Crystal	Space group	experiment	Theory	Remark	Result
Hf₂N₂S (0001) covered by SnS₂ (0001)	-	-	r2SCAN+rVV10 with HSE06 band edges	-	valence offset (film less substrate) -1.82 eV; conduction offset (film less substrate) -1.28 eV
Mo₃Te₄ (101̄1) on AlN (112̄0)	-	-	r2SCAN+rVV10 with HSE06 band edges	this method failed a lab check: a barrier's change between two metals on one substrate	electron barrier 3.40 eV; hole barrier 2.24 eV
monolayer SnS2 on Ti(11-20)	-	-	r2SCAN+rVV10 with HSE06 band edges	the sheet didn't stay whole; this method failed a lab check: a barrier's change between two contacts, against spectra	electron barrier 0.178 eV; hole barrier 2.29 eV
AlSb (110) covered by Co₂Si (001)	-	-	r2SCAN+rVV10	-	shortest distance across 2.23 Å; interface dipole 0.468 eV
GaN/Al₀.₈₇₅In₀.₁₂₅N heterojunction, pseudomorphic on AlN(0001)	-	-	HSE06+SOC	-	electron barrier from the first layer into the second 0.595 eV; calculated first layer's gap 3.32 eV; calculated second layer's gap 4.46 eV
Pm-3m LaZn(110) on Fm-3m CaS(100)	-	-	r2SCAN+rVV10 with HSE06 band edges	this method failed a lab check: a barrier's change between two metals on one substrate	electron barrier 0.368 eV; hole barrier 3.03 eV
ZnO (101̄0) covered by AlF₃ (011̄2)	-	-	r2SCAN+rVV10	-	work of separation 0.961 J/m²; shortest distance across 1.93 Å; interface dipole 1.77 eV
As₂Te₃ (001) covered by Bi₂Se₃ (0001)	-	-	r2SCAN+rVV10 with HSE06 band edges	-	valence offset (film less substrate) -0.912 eV; conduction offset (film less substrate) -1.36 eV
Fm-3m NaCl(100) on I41/amd ScPO4(110)	-	-	r2SCAN+rVV10	-	work of separation 0.293 J/m²; shortest distance across 2.25 Å; interface dipole -0.535 eV
cubic LaAlO₃ (100) covered by SrTiO₃ (100), coincidence cell 2	-	the interface of SrTiO3 with LaAlO3: valence band offset = 0.15 eV (LaAlO3's edge is the higher)	r2SCAN+rVV10 with HSE06 band edges	-	valence offset (film less substrate) 0.235 eV; conduction offset (film less substrate) -1.30 eV
ZrH₂ (101) on GaTe (201̄)	-	-	r2SCAN+rVV10 with HSE06 band edges	this method failed a lab check: a barrier's change between two metals on one substrate	electron barrier 0.414 eV; hole barrier 1.24 eV
Pb₂ZrTiO₆ (110) [perovskite (100)] covered by CaS (100)	-	-	r2SCAN+rVV10	-	work of separation 1.68 J/m²; shortest distance across 2.45 Å; interface dipole 0.532 eV
RuSb₂ (010) covered by CuAl₂ (101)	-	-	r2SCAN+rVV10	this method failed a lab check: work of separation	work of separation 1.76 J/m²
SrSnO₃/LaInO₃ heterojunction, pseudomorphic on LaInO₃(001)	-	-	a dielectric-dependent hybrid+SOC	-	hole barrier from the first layer into the second -0.650 eV; calculated first layer's gap 3.94 eV; calculated second layer's gap 4.78 eV
BaPdS₂ (010) covered by NaCl (110), coincidence cell 2	-	-	r2SCAN+rVV10	-	work of separation 0.688 J/m²; shortest distance across 2.80 Å; interface dipole 0.745 eV
SrS (100) covered by RuAl (100)	-	-	r2SCAN+rVV10	-	shortest distance across 2.63 Å; interface dipole 1.85 eV
ordered In₀.₅Al₀.₅O	R3̄m, no. 166	-	r2SCAN	-	volume 11.7 Å³ per atom
Ca₃Bi/HfO₂	-	-	r2SCAN	a learned potential made the glass	work function of the parted electrode 2.93 eV
Fm-3m Na2S(110) on F-43m GaP(110), fit 2	-	-	r2SCAN+rVV10	-	work of separation 0.625 J/m²; shortest distance across 2.37 Å; interface dipole -1.84 eV
SnO₂ (101) covered by Hf (101̄1)	-	-	r2SCAN+rVV10	this method failed a lab check: work of separation	work of separation 5.80 J/m²
SiO₂ (001) [I4̄2d] covered by NaCl (100)	-	-	r2SCAN+rVV10	-	shortest distance across 2.08 Å
InP (110) covered by AlInP₂ (100) [zincblende (110)]	-	-	r2SCAN+rVV10	-	work of separation 1.94 J/m²; shortest distance across 2.38 Å; interface dipole 0.147 eV
MgO (100) covered by fcc Co (111)	-	-	r2SCAN+rVV10	-	shortest distance across 2.35 Å; interface dipole 1.89 eV
Pnma CaSc2O4(100) on P42/nmc HfO2(101)	-	-	r2SCAN+rVV10	-	work of separation 1.12 J/m²; shortest distance across 2.04 Å; interface dipole -1.55 eV
cubic ZnS (110) covered by TiC (100)	-	-	r2SCAN+rVV10	-	shortest distance across 2.21 Å; interface dipole -0.753 eV
hexagonal GaN (112̄0) covered by LuMg (110)	-	-	r2SCAN+rVV10	this method failed a lab check: work of separation	work of separation 2.56 J/m²
R-3m CdCl2(0001) on P-3m1 Pr2O3(0001), fit 2	-	-	r2SCAN+rVV10	-	work of separation 0.246 J/m²; shortest distance across 3.12 Å; interface dipole -0.0356 eV
Al₀.₈Nd₀.₂O₁.₅/GaN interface	-	-	r2SCAN with hybrid band edges	a learned potential made the glass; this method failed a lab check: barrier for electrons; 4f levels left out	electron barrier 2.13 eV
Ta₃MoNi₂B₄	Cm, no. 8	-	r2SCAN	-	shear modulus 204 GPa; Young's modulus 497 GPa
PtGe (001) covered by NbPd₃ (001)	-	-	r2SCAN+rVV10	-	work of separation 3.36 J/m²; shortest distance across 2.31 Å; contact potential 0.0134 eV
Pd on ZnTe(001)	-	-	r2SCAN with HSE06 band edges	this method failed a lab check: a barrier's change between two contacts on one III–V crystal; this method failed a lab check: a barrier's change between two nitrides or other such compounds on Si or Ge	electron barrier 1.26 eV; hole barrier 0.698 eV
Cu₃NbSe₄ (110) covered by Gd₂O₃ (110)	-	-	r2SCAN+rVV10 with HSE06 band edges	4f levels left out	valence offset (film less substrate) -1.55 eV; conduction offset (film less substrate) 1.69 eV